{"formula": "tetragonal Cu4SrGe3", "sg": "P4/mmm", "xc": "SCAN+rVV10", "remark": "doubtful: it includes the strain energy of another functional's geometry", "formation energy per atom [eV/atom]": -0.24}
{"formula": "rhombohedral Pb3CdS3Se", "sg": "R3m", "xc": "PBEsol", "formation energy per atom [eV/atom]": -0.53}
{"formula": "Ru8Ni", "sg": "I4/mmm", "xc": "r²SCAN", "remark": "doubtful: it includes the strain energy of another functional's geometry", "formation energy per atom [eV/atom]": 0.12}
{"formula": "tetragonal CdAgCsS2", "sg": "I-4m2", "xc": "RPA@r2SCAN", "formation energy per atom [eV/atom]": -0.88}
{"formula": "tetragonal AuRuMn2Sb2", "sg": "P-4m2", "xc": "mBEEF", "formation energy per atom [eV/atom]": -0.28}
{"formula": "orthorhombic ZnSn2SSe2", "sg": "Cmc21", "xc": "r²SCAN", "formation energy per atom [eV/atom]": -0.54}
{"formula": "orthorhombic HgCuAgGeTe4", "sg": "Ama2", "xc": "PBEsol", "formation energy per atom [eV/atom]": -0.01}
{"formula": "rhombohedral BaB2HfO6", "sg": "R-3", "xc": "MACE-MPA-0+D3(BJ) (machine-learned potential)", "formation energy per atom [eV/atom]": -3.20}
{"formula": "TiPdSi", "sg": "P4/nmm", "xc": "TPSS", "remark": "doubtful: it includes the strain energy of another functional's geometry", "formation energy per atom [eV/atom]": -0.49}
{"formula": "orthorhombic Ni4Pd2FeMn", "sg": "Pmm2", "xc": "r²SCAN", "formation energy per atom [eV/atom]": -0.17}
{"formula": "monoclinic Ti3SSe5", "sg": "Cm", "xc": "rev-vdW-DF2", "formation energy per atom [eV/atom]": -1.21}
{"formula": "hexagonal GaS", "sg": "P63/mmc", "case": "started as NiAs type", "xc": "PBEsol", "remark": "doubtful", "formation energy per atom [eV/atom]": -0.41, "observed": "GaS (hexagonal, P63/mmc): formation enthalpy = -209.2 kJ/mol, or -1.084 eV/atom (298 K)"}
{"formula": "tetragonal Zn3Rh4Sb", "sg": "I4/mmm", "xc": "r²SCAN", "formation energy per atom [eV/atom]": -0.51}
{"formula": "monoclinic PtCo4Mn", "sg": "P2/m", "xc": "N12", "remark": "doubtful: it includes the strain energy of another functional's geometry", "formation energy per atom [eV/atom]": 0.03}
{"formula": "In2Se3S2", "sg": "Cm", "xc": "rev-vdW-DF2", "formation energy per atom [eV/atom]": -0.30}
{"formula": "triclinic C8H5ClAs4", "sg": "P-1", "xc": "HSE06+D3(BJ)", "remark": "doubtful: it includes the strain energy of another functional's geometry", "formation energy per atom [eV/atom]": 0.39}